OsZn₂H₆ (Fm3̄m, No. 225) by r2SCAN+rVV10 -> magnetic moment 0.00 μB/atom
CsBrF₂ (I4/mcm, No. 140) by r2SCAN+rVV10 -> magnetic moment 0.00 μB/atom
Li₂Co₅AlO₈ (Immm, No. 71) by r2SCAN+U -> magnetic moment 0.25 μB/atom
YGe2 (I41/amd) by r²SCAN -> magnetic moment 0.00 μB/atom
Na2Cu2ZnTe3 (Imm2) by r²SCAN -> magnetic moment 0.00 μB/atom
ZrAu₂ (I4/mmm, No. 139) by r²SCAN (remark: the magnetic order is undecided) -> magnetic moment 0.00 μB/atom
BaHgF4 (R-3m) by r²SCAN -> magnetic moment 0.00 μB/atom
BeB2Se4 (Pc) by r²SCAN -> magnetic moment 0.00 μB/atom
CoS (P4/nmm, No. 129) by GGA-PBEsol (remark: the magnetic order is undecided) -> magnetic moment 0.00 μB/atom
NdPd₂As₂ (I4/mmm, No. 139) by r2SCAN+rVV10 (remark: 4f moments left out) -> magnetic moment 0.00 μB/atom
CaBr₂·H₂O (Imm2, No. 44) by r2SCAN+rVV10 -> magnetic moment 0.00 μB/atom
Cs₃S₄I₉ (P2, No. 3) by r2SCAN+rVV10 -> magnetic moment 0.00 μB/atom